First-principles data

* GaAs:Hf (F-43m, N_Hf = 6.9×10²⁰ cm⁻³, 3.12% of Ga sites), neutral dopants on a regular lattice, r2SCAN cell of the dopant-free crystal, SOC off: TASK on r2SCAN geometries (remark: not checked against measurements) position of the L conduction-band minimum relative to E_c before doping 0.337 eV, doping-induced shift of the L valley relative to the conduction band edge -0.006 eV
* the aqueous cleavage of the Si-O bond of Si(OH)2F-OSi(OH)3 (a cluster model of SiO2) by F⁻, 4 further explicit waters, etchant at 1 mol/L, associative path: ωB97M-V/SMD//B3LYP-D4 (remark: this method missed its lab check) Gibbs free energy barrier at 25 °C (largest rise from the reactants or any preceding minimum) 62.2 kJ/mol, log10 of the Eyring rate constant per bond (s⁻¹) at 25 °C and 1 M etchant 1.9, decimal logarithm of the second-order Eyring rate coefficient per bond in dm³ mol⁻¹ s⁻¹ at 25 °C and infinite dilution 4.6
* Si vacancy with added 2 H near the interface of nitrided SiO2 on 4H-SiC(11-20), depth 2.2 Å in 4H-SiC, interface 1: HISS (remark: one site in one model; a broken-symmetry spin state; not checked against measurements) E_B (positive = exothermic binding) from 2 atomic H, same charge -1 on both sides of the reaction 8.77 eV
* HfO2/SiO2/Si(001), Hf atom (bonded to 6 O at 1.95 to 2.49 Å; 0.8 Å into the amorphous SiO2 from the SiO2/HfO2 interface nearest the channel's lower face) in a stack: HSE06 ΔSCF (remark: atoms' shifts narrowly missed their lab check; one small model of the interface; a final state kept from drawing electrons into an empty level; the frozen core made Hf's shifts 21% too large in test molecules; includes this model's interface dipole) Hf 4f chemical shift from the average binding energy in the bulk-like region of the amorphous HfO2 0.47 eV
* Ga-on-Hf substitutional defect near the amorphous HfO2/amorphous InGa3Zn2O8 heterointerface, 0.5 Å into the amorphous HfO2 from interface 1, at a site bonded to 6 O, Fermi level at the VBM of amorphous InGa3Zn2O8, against α-Ga and hcp Hf: DFT (r2SCAN) (remark: one site in one model; not converged with the cell's size; not checked against measurements) defect formation energy in charge state -1 7.74 eV
* bare Ge(100) surface with buckled (asymmetric) dimers ordered p(2×2), reaction H2 → H* + H* (dissociative adsorption), 1.28 nm² surface cell: r2SCAN+rVV10 (remark: not checked against measurements) reactant adsorption energy (negative if bound) -0.06 eV, reaction energy from separated reactants to product -1.03 eV, reaction energy at the most stable site found, from separated reactants to product -1.25 eV
* HfO2:In (Pca2₁, 6.25% cation-site substitution, 1.56% of O sites vacant for charge balance), (001) film, -2% biaxial strain, Hf30In2O63 SQS cell, homogeneous polarization switching with polar and spacer layers interchanged: r2SCAN+rVV10 mean anion shift relative to the cation sublattice 0.567 Å, effective charge per anion over the polarisation reversal path -2.02 e
* interstitial O near SiO2 on polar Al0.25Ga0.75N faces, 0.5 Å into the amorphous SiO2 from interface 2, the N face, (000-1), of Al0.25Ga0.75N against SiO2, bonded to 1 Ga + 1 Si at charge +2, bonded to 1 Ga + 1 Si at charge -2: hybrid DFT (HSE06) (remark: one site in one model; its depth differs with its charge; this method missed its lab check) isotropic part of the 17O hyperfine tensor at the atom with the largest spin, charge state -1 -35.6 MHz
* (Na, Ta) co-substituted perovskite CaTiO3 (1 Na on Ca sites and 1 Ta on Ti sites per 8 formula units), P1, one SQS, σ_ij = 0, pseudocubic frame with a ≤ b ≤ c: DFT (PBEsol) (remark: the same calculation in PBEsol on the r2SCAN+rVV10 structure missed its lab check) aa component of the electronic dielectric tensor 6.02, optical dielectric constant along the b axis 5.99, high-frequency dielectric constant along c 5.90
* Zn2SnO4 (P4122) with Ge/(Ge+Zn) = 3.12% (7.7×10²⁰ cm⁻³), neutral dopant in a periodic supercell, site coordinated by 6 O, undoped r2SCAN lattice parameters, site symmetry 2, without SOC: DFT (r2SCAN) (remark: the same calculation in HSE06 missed its lab check; another form is close in energy, and other methods may prefer it) theoretical doping-induced band gap change between the host-like band edges -0.136 eV
* gaseous Y(OH)(OiPr)2, name: hydroxodiisopropoxoyttrium: G0W0@ωB97X-D3(BJ)//ωB97X-D3(BJ) (remark: not checked against measurements) binding energy of the occupied level numbered 7 from the HOMO, degenerate sets counted once 14.5 eV, binding energy of the occupied level numbered 8 from the HOMO, degenerate sets counted once 15.0 eV, binding energy of the occupied level numbered 9 from the HOMO, degenerate sets counted once 15.0 eV, binding energy of the occupied level numbered 10 from the HOMO, degenerate sets counted once 15.4 eV, binding energy of the occupied level numbered 11 from the HOMO, degenerate sets counted once 15.8 eV, binding energy of the occupied level numbered 12 from the HOMO, degenerate sets counted once 18.8 eV
* aqueous oxidation of the Si-H bond of SiH(NH2)2-H (a cluster model of hydrogen-rich nitride or polysilazane) by peracetic acid, with 3 extra water molecules treated explicitly, 1 mol L⁻¹ etchant, oxidation via a multistep mechanism: PBE0-D3(BJ)/SMD//B3LYP-D4 (remark: this method missed its lab check; no saddle was found, so a constrained structure stands in for it; in ωB97M-V/SMD it lies below a neighboring minimum, so is no barrier from that side) ΔG‡(TS1) vs. separated reactants (Si–O formation, 25 °C) 25.5 kJ/mol
* AlH(CH3)2* → Al(CH3)2* + H* on Al/Ni-terminated NiAl(110) with 2.4 Cp/nm² preadsorbed, surface cell area 1.64 nm²: RPBE//rev-vdW-DF2 (remark: the layer rearranges into a higher form than its reference, and a lower one may exist; the search may have missed a lower arrangement of the layer; any barrier to entering the layer is left out) E_TS − E(gas-phase reactant) -0.44 eV
* a-InZnO (In:Zn = 1:2), H atom (of a hydroxyl; nearest O at 0.971 and 2.00 Å; its O has Zn at 2.01 Å (which has 5 O), In at 2.16 Å (6 O)) at interstitial H (charge -1; as a hydroxyl; nearest metals Zn at 2.2 Å, In at 2.5 Å, Zn at 2.5 Å, Zn at 2.6 Å and Zn at 2.7 Å): DFT (r2SCAN) (remark: such values missed their lab check, which had only other elements; a learned potential made the glass; it may ionize in a larger cell; metals trap two of the electrons, and in HSE06 such forms are almost never as stable as charge +1; includes a lasting rearrangement of the glass) NQCC C_Q for ²H 0.272 MHz, η_Q 0.05
* non-crystalline In–Ga–Zn oxide with [In]:[Ga]:[Zn] = 1:4:1, hydroxyl's O at interstitial H (charge -1; with two electrons trapped on metals): HSE06 on r2SCAN geometries (remark: such values missed their lab check; a learned potential made the glass; some sites may ionize in a larger cell; some sites aren't minima in HSE06; most sites include a lasting rearrangement of the glass; most sites are probably less stable than at charge +1) average absolute ¹⁷O quadrupole coupling constant C_Q for the 4 sites where O is bonded to 1 In and 2 Ga 5.45 MHz, mean ¹⁷O abs(C_Q), 4 sites bonded to 1 In, 1 Ga and 1 Zn 5.68 MHz
* substitutional Rh at a site 4.6 Å below the Ta(110) surface: rev-vdW-DF2 (remark: this method missed its lab check on pure metals) energy to replace one tantalum atom with rhodium using the elemental solids as reservoirs -1.37 eV
* a-InGaO (In:Ga = 2:1), O atom (bonded to 4 In; 2.71 Å from the defect) at interstitial H (charge -1; as a hydroxyl; nearest metals In at 2.1 Å, In at 2.4 Å, In at 2.4 Å, In at 2.7 Å and In at 2.8 Å): DFT (r2SCAN) (remark: not checked against measurements; a learned potential made the glass; the structure isn't a minimum in HSE06; it may ionize in a larger cell; metals trap two of the electrons, and in HSE06 such forms are almost never as stable as charge +1; without the cell's charged background, about 0.2 eV higher per unit of positive charge; with the core hole its sign may differ) O 1s binding energy shift in the initial-state approximation, relative to the O mean in the pristine film -0.37 eV, initial-state O 1s core-level binding energy shift relative to the same atom in the defect-free structure -0.13 eV
* Ru(CH2CHCHCH2)(PhEt) adsorbed on Ru(0001) precovered with 1.3 PhEt per nm², 1.59 nm² cell, PhEt: ethylbenzene: r2SCAN+rVV10//rev-vdW-DF2 (remark: the same calculation in rev-vdW-DF2 missed its lab check on clean surfaces; an adsorbate's ring lies on the surface, and has nearly left its metal; a bond is so stretched that an adsorbate may be little more than its pieces) adsorption energy difference from the bare surface (positive if weaker) 0.95 eV
* zinc-blende SiGe, silver substitutional on silicon (AgSi), an ordered alloy, charge -2, spin 1/2, about C1 symmetry, nucleus: Ge with 4 Si at 2.40 to 2.41 Å, 3.89 Å from the atom with the most spin: DD-PBE0 on HSE06 geometries local spin population from Voronoi analysis 0.030 electrons
* hafnon (hafnium(IV) silicate), rhenium substitutional on hafnium (ReHf): G₀W₀@r2SCAN + r2SCAN relaxation energies (remark: spin-orbit coupling matters here, and is left out; less sure for a partly filled d or f shell; the host's gap may be too narrow; not converged with the cell's size; not checked against measurements) (2+/3+) triple donor level above the valence band 1.17 eV
* gaseous PH2(OSiMe3), name: (trimethylsiloxy)phosphine: binary-encounter-Bethe (BEB) theory on G0W0 levels//ωB97X-D3(BJ) (remark: not checked against measurements) k_iz (Maxwellian, T_e = 2 eV) 4e-16 m³/s, k_iz (Maxwellian, T_e = 3 eV) 3.5e-15 m³/s, k_iz (Maxwellian, T_e = 5 eV) 2.4e-14 m³/s, k_iz (Maxwellian, T_e = 10 eV) 1.3e-13 m³/s
* a-InGaO (In:Ga = 3:1), Ga atom (bonded to 4 O at 1.82 to 1.90 Å), pristine, quenched model 5: DFT (r2SCAN) (remark: such values missed their lab check; a learned potential made the glass) NQCC C_Q for Ga-71 -10.2 MHz, η_Q 0.76
* bare TiN(111), ending in Ti, surface Ti atom (bonded to 3 N, and to O of the adsorbate; level with the adsorbate-free surface's top heavy atom; one of 6 alike) beside reacted RuO4 (split into Ru (on Ti) and 4 × O (on Ti)), at a coverage of 1.08/nm²: r2SCAN on r2SCAN+rVV10 geometries (remark: other products may be lower) ground-state Bader charge of Ti 1.36 e, Bader charge on Ti in the core-hole state, including the charge of the hole 0.98 e, spread of initial-state Ti 2p3/2 binding-energy shifts over like sites (maximum minus minimum) 0.19 eV
* GaN (wurtzite), Ca content 16.7% and Zr content 16.7% of cation sites, (0001) film, -2% biaxial strain, one Ga32Ca8Zr8N48 SQS, lowest-barrier unconstrained switching path found, 48 f.u.: DFT (PBEsol) (remark: not checked against measurements) polarisation switching barrier 62.6 meV per formula unit